r2SCAN+rVV10 gives rhombohedral NiO8Pt3 (R-3m) (remark: doubtful) a hole effective mass mh* harmonically averaged over directions of 2.353 m0.
r2SCAN predicts that orthorhombic In2Ni (010) (Fddd) (7.0 Å thick film) has a work function φ of 4.23 eV.
DD-r2SCANH gives the Cd_Pb^{×} defect in monoclinic Cd3PbS4 (Pm) (periodic cell with 32 atoms) a calculated largest energy gap near the Fermi level of 2.365 eV and a calculated E_LUMO − E_HOMO of 2.365 eV.
LMBJ gives triclinic Al5AsBi3InP2 (P1) a calculated band-gap energy of 0.44 eV.
PBEsol predicts that monoclinic Ba4Br4Ge (110) (C2/m) (13.5 Å thick film) has an EA of 2.24 eV.
PBEsol+DMFT gives μ-Ni6Ta7 (10-11) (4.2 Å thick film) a long-time d-shell moment in the paramagnet (maximum over sites) of 0.084 Bohr magnetons, a largest instantaneous d-shell magnetic moment of 1.053 Bohr magnetons and a m*/m_band of 1.150.
AM05 gives the Pt_Zn defect in B3 OZn (1-in-16 replacement) (remark: doubtful) a calculated largest energy gap near the Fermi level of 0.253 eV. In experiments on undoped OZn (zinc blende, F-43m), the band gap is 3.27 eV.
rVV10 predicts that 1T-NbSe2 (P-3m1) has an electronic density of states near the Fermi level (within about 0.4 eV) of 0.568 states/eV per atom.
r2SCAN predicts that triclinic Pb2S7SeSn4Zn2 (P1) (remark: doubtful: it includes the strain energy of another functional's geometry) has a formation enthalpy of -0.59 eV per atom.
PBEsol+U gives the Va_Mg^{×} defect (site 3 of 3) in tetragonal CoMg6NiO8 (P4/mmm) (periodic cell with 32 atoms) a net magnetic moment of the simulation cell (spin only) of 11.99 Bohr magnetons and a maximum atom-resolved spin moment of 3.054 Bohr magnetons.
SevenNet-0+D3(BJ) (machine-learned potential) gives the Va_Ga^{×} defect (site 3 of 4) in orthorhombic Ga4Se3Te (Pmn21) (vs. pure elements, 32 atoms/cell) a formation energy E_f of 1.89 eV.
HSE06 predicts that the Va_W^{×} defect (next to 6 Mo and 2 Nb) in orthorhombic Mo5NbW6 (Immm) (periodic cell with 24 atoms) has an electronic density of states near the Fermi level (within about 0.4 eV) of 0.433 states/eV per atom.
rigid-ion Morse (force field) gives monoclinic O16Si4TiZr3 (C2) a bulk modulus B of 232 GPa.
DD-RSH-CAM gives Y substituting for V in alpha-V2O5 (Pmmn) (1 in 8) a calculated largest energy gap near the Fermi level of 3.981 eV, a calculated E_LUMO − E_HOMO of 3.981 eV, a net magnetic moment of the simulation cell (spin only) of 2 Bohr magnetons and a maximum atom-resolved spin moment of 1.425 Bohr magnetons. In the lab, undoped V2O5 (orthorhombic, Pmmn) shows an optical gap of 2.2 eV (single crystal, optical absorption edge).
r2SCAN gives monoclinic MoV9 (C2/m) a mean nearest-neighbour (NN) distance of vanadium for a coordination number of 8 of 2.595 Å.
LDA gives a sheet of Ni5AlSe2 (I4/mmm) (2 layers) a work function φ of 4.71 eV.